First-principles data

| formula | space group | case | functional | remark | result |
|---|---|---|---|---|---|
| (131)-oriented RuIr$_{5}$ surface | Cmmm, no. 65 | - | BEEF-vdW, on RPBE's structures | - | adsorption energy of H by BEEF-vdW -0.31 eV; adsorption energy of S by BEEF-vdW -2.19 eV; adsorption energy of H less that of S by BEEF-vdW 1.88 eV |
| (01-12)-oriented Mo$_{3}$C$_{2}$ surface | R-3c, no. 167 | - | BEEF-vdW, on RPBE's structures | - | adsorption energy of H by BEEF-vdW -0.48 eV; adsorption energy of N by BEEF-vdW -0.79 eV; adsorption energy of H less that of N by BEEF-vdW 0.31 eV |
| Ti2TcSi6 | C222 | (131) surface | BEEF-vdW, on RPBE's structures | - | adsorption energy of H by BEEF-vdW -0.15 eV; adsorption energy of S by BEEF-vdW -2.28 eV; adsorption energy of H less that of S by BEEF-vdW 2.13 eV |
| Sc3ZrO | P4/mmm | (100) surface, slab: large | BEEF-vdW, on RPBE's structures | relaxed again into space group Pm-3m | adsorption energy of H by BEEF-vdW -0.80 eV |
| (010)-oriented TiGeSi surface | Cmcm, no. 63 | - | BEEF-vdW, on RPBE's structures | - | adsorption energy of H by BEEF-vdW 0.17 eV |
| (010)-oriented C49 TiSi$_{2}$ surface | Cmcm, no. 63 | - | BEEF-vdW, on RPBE's structures | - | adsorption energy of H by BEEF-vdW -0.16 eV; adsorption energy of OH by BEEF-vdW -0.93 eV; adsorption energy of H less that of OH by BEEF-vdW 0.77 eV |
| CuSi | Immm | (001) surface | BEEF-vdW, on RPBE's structures | - | adsorption energy of H by BEEF-vdW 0.43 eV; adsorption energy of S by BEEF-vdW -0.49 eV; adsorption energy of H less that of S by BEEF-vdW 0.92 eV |
| spinel CuRh2S4 | Fd-3m | (100) surface | BEEF-vdW, on RPBE's structures | - | adsorption energy of H by BEEF-vdW -0.38 eV; adsorption energy of S by BEEF-vdW 0.03 eV; adsorption energy of H less that of S by BEEF-vdW -0.41 eV |
| (0001)-oriented Ti$_{2}$CSb surface | P6$_{3}$/mmc, no. 194 | - | BEEF-vdW, on RPBE's structures | - | adsorption energy of H by BEEF-vdW -0.78 eV; adsorption energy of OH by BEEF-vdW -2.00 eV; adsorption energy of H less that of OH by BEEF-vdW 1.22 eV |
| (010)-oriented Zr$_{3}$BeO surface | Cmcm, no. 63 | - | BEEF-vdW, on RPBE's structures | - | adsorption energy of H by BEEF-vdW -0.96 eV |
| (0001)-oriented HfTaB$_{4}$ surface | P6/mmm, no. 191 | slab: large | BEEF-vdW, on RPBE's structures | - | adsorption energy of H by BEEF-vdW -1.01 eV |
| (20-1)-oriented V$_{3}$S$_{4}$ surface | C2/m, no. 12 | - | BEEF-vdW, on RPBE's structures | - | adsorption energy of H by BEEF-vdW 0.56 eV |
| (10-10)-oriented Nb$_{3}$Se$_{4}$ surface | P6$_{3}$/m, no. 176 | slab: large | BEEF-vdW, on RPBE's structures | - | adsorption energy of H by BEEF-vdW -0.82 eV; adsorption energy of Cl by BEEF-vdW -2.80 eV; adsorption energy of H less that of Cl by BEEF-vdW 1.99 eV |
| fcc Ir | Fm-3m | (111) surface | BEEF-vdW, on RPBE's structures | - | adsorption energy of H by BEEF-vdW -0.27 eV; adsorption energy of O by BEEF-vdW 0.69 eV; adsorption energy of H less that of O by BEEF-vdW -0.96 eV |
| (110)-oriented Ti$_{2}$VIn surface | Cmcm, no. 63 | slab: large | BEEF-vdW, on RPBE's structures | - | adsorption energy of H by BEEF-vdW -0.94 eV |
| Ti4VSi3 | P-31m | (0001) surface, slab: large | BEEF-vdW, on RPBE's structures | - | adsorption energy of H by BEEF-vdW -1.29 eV; adsorption energy of S by BEEF-vdW -3.22 eV; adsorption energy of H less that of S by BEEF-vdW 1.93 eV |
| (110)-oriented HfTi$_{2}$Ge surface | P4$_{2}$/n, no. 86 | slab: large | BEEF-vdW, on RPBE's structures | - | adsorption energy of H by BEEF-vdW -0.90 eV |
| (116)-oriented Sr$_{2}$Pd$_{3}$P$_{3}$ surface | Immm, no. 71 | - | BEEF-vdW, on RPBE's structures | - | adsorption energy of H by BEEF-vdW -0.22 eV; adsorption energy of S by BEEF-vdW -1.13 eV; adsorption energy of H less that of S by BEEF-vdW 0.92 eV |
| Fe5Ni7 | C2/m | (312) surface | BEEF-vdW, on RPBE's structures | - | adsorption energy of H by BEEF-vdW -0.16 eV; adsorption energy of S by BEEF-vdW -1.65 eV; adsorption energy of H less that of S by BEEF-vdW 1.48 eV |
| (114)-oriented SrNi$_{2}$Sb$_{2}$ surface | I4/mmm, no. 139 | - | BEEF-vdW, on RPBE's structures | - | adsorption energy of H by BEEF-vdW -0.14 eV; adsorption energy of S by BEEF-vdW -1.80 eV; adsorption energy of H less that of S by BEEF-vdW 1.67 eV |
| Ta6S | P-1 | (001) surface | BEEF-vdW, on RPBE's structures | - | adsorption energy of H by BEEF-vdW -1.00 eV |
| (100)-oriented Zr$_{5}$Ge$_{2}$As$_{2}$ surface | Cmce, no. 64 | - | BEEF-vdW, on RPBE's structures | - | adsorption energy of H by BEEF-vdW -0.70 eV |
| (301)-oriented VPt$_{8}$ surface | I4/mmm, no. 139 | - | BEEF-vdW, on RPBE's structures | - | adsorption energy of H by BEEF-vdW -0.27 eV; adsorption energy of S by BEEF-vdW -1.93 eV; adsorption energy of H less that of S by BEEF-vdW 1.66 eV |
| (111)-oriented Nb$_{3}$Co$_{2}$Si surface | Fd-3m, no. 227 | slab: large | BEEF-vdW, on RPBE's structures | - | adsorption energy of H by BEEF-vdW -1.14 eV |
| (11-20)-oriented Ti$_{2}$VMo$_{2}$ surface | R-3m, no. 166 | - | BEEF-vdW, on RPBE's structures | - | adsorption energy of H by BEEF-vdW -0.86 eV |
| (001)-oriented HfTaB$_{2}$ surface | Amm2, no. 38 | - | BEEF-vdW, on RPBE's structures | - | adsorption energy of H by BEEF-vdW -0.98 eV |
| (105)-oriented TaNb$_{4}$C$_{5}$ surface | Immm, no. 71 | - | BEEF-vdW, on RPBE's structures | - | adsorption energy of H by BEEF-vdW 0.13 eV; adsorption energy of N by BEEF-vdW -0.19 eV; adsorption energy of H less that of N by BEEF-vdW 0.32 eV |
| (112)-oriented Fe$_{2}$CoAl surface | Immm, no. 71 | - | BEEF-vdW, on RPBE's structures | - | adsorption energy of H by BEEF-vdW -0.50 eV; adsorption energy of CO by BEEF-vdW -1.61 eV; adsorption energy of H less that of CO by BEEF-vdW 1.12 eV |
| (110)-oriented Fe$_{11}$Si$_{5}$ surface | Pm-3m, no. 221 | - | BEEF-vdW, on RPBE's structures | - | adsorption energy of H by BEEF-vdW -0.67 eV; adsorption energy of S by BEEF-vdW -2.47 eV; adsorption energy of H less that of S by BEEF-vdW 1.80 eV |
| Zr5B6 | Cmmm | (010) surface | BEEF-vdW, on RPBE's structures | - | adsorption energy of H by BEEF-vdW -0.71 eV; adsorption energy of OH by BEEF-vdW -2.05 eV; adsorption energy of H less that of OH by BEEF-vdW 1.34 eV |
| (110)-oriented L21 Co$_{2}$ZnGe surface | - | - | BEEF-vdW, on RPBE's structures | - | adsorption energy of H by BEEF-vdW -0.46 eV; adsorption energy of CO by BEEF-vdW -1.66 eV; adsorption energy of H less that of CO by BEEF-vdW 1.20 eV |
| Hf2TaN4 | Fd-3m | (100) surface | BEEF-vdW, on RPBE's structures | - | adsorption energy of H by BEEF-vdW -0.67 eV |